Cl/Si(100) at a coverage of 8.5 nm⁻² (substrate initially bare with p(2×2) buckled dimers), recoil ejection of Cl from the surface, kick along the outward normal to the Cl atom, which has 1 Cl-Si bond to the surface and is outermost, 1.18 nm² cell at 0 K, one trajectory after a recoil of 4.509 eV, the departing fragment being the kicked atoms with any ligands that hung on them, less any that have broken away
functional: r²SCAN molecular dynamics
remark: may be off, as the trajectory didn't conserve energy well
greatest force pulling the departing fragment back: 2.81 eV/Å
rise of the departing fragment at the greatest force: 1.90 Å